First-principles data

low-cristobalite SiO2(101) (single-silanol coverage: 4.9 nm⁻²), band of the symmetric N-C stretch of CH3 bonded to N (the higher in wavenumber of 2 such; 2 modes per cell) at the reacting site after the step Al-O-H* + Hf(NMe2)4 → Al-O-Hf(NMe2)3* + HNMe2 (earlier: AlMe3 monomer binds at O-H and loses Me as CH4, then H2O replaces the grafted group's Me with OH, releasing CH4 (twice)), 1.6 nm² cell / r²SCAN+rVV10 (remark: such values missed their lab check in r2SCAN+rVV10; the product may have lower forms) / intensity-weighted average harmonic wavenumber 970 cm⁻¹ / harmonic frequency with H replaced by D 838 cm⁻¹
(0001) face of beta-Si3N4 carrying 6.0 NH2 sites and 6.0 NH sites per nm², band of the bend of CH bonded to two C and Ru (the 4th highest in wavenumber of 4 such; 5 modes per cell) at the reacting site after the step N-H* + RuCp2 → N-Ru(C5H5)* + CpH, 1.5 nm² cell / r²SCAN+rVV10 (remark: such values missed their lab check in r2SCAN+rVV10; the product may have lower forms) / intensity-weighted average harmonic wavenumber 856 cm⁻¹ / harmonic frequency with H replaced by D 657 cm⁻¹
Si(100)-(2×1), with one NH2 and one H on each dimer, and every NH2 on the same side of the row, band of the Si-N stretch of NH2 bonded to Si (4 modes per cell) at the reacting site before the step N-H* + HfCl4 → N-HfCl3* + HCl, 1.2 nm² cell / DFT (PBEsol) / intensity-weighted average harmonic wavenumber 800 cm⁻¹